DFT results

compound & symmetry & functional & magnetization M [μB per atom] \\
\hline
SrAl$_{2}$P$_{2}$ & #194 & r²SCAN & 0.00 \\